Simulation summary

Mn2GeBr6 (space group P-31m) (P-31m order with 67% unlike pairs) was studied in PBEsol+SOC, where its total magnetic moment per atom equals 1.11 Bohr magnetons per atom.
Au1 Co1 Cu1 Ni2 (space group P4mm, no. 99) (-1.6% biaxial strain in the (001) plane) was studied in DFT-HSE06 (remark: doubtful: the cell isn't fully relaxed), where its total magnetic moment per atom equals 0.78 Bohr magnetons per atom.
Within DFT-PBEsol, Fe1 Ni2 S4 (space group C2/m, no. 12) (on the lattice of FeV2S4) is found to have a total magnetic moment per atom of 0.09 Bohr magnetons per atom.
Within DFT-PBEsol, Fe2 Pd3 Pt1 Re4 (space group P4mm, no. 99) (on the lattice of Re4Fe2PtNi3) is found to have a total magnetic moment per atom of 0.29 Bohr magnetons per atom.